First-principles data

When GeO$_{2}$ (I$\bar{4}$, no. 82) is calculated with DFT (PBE), the net moment is 0.00 μB per atom.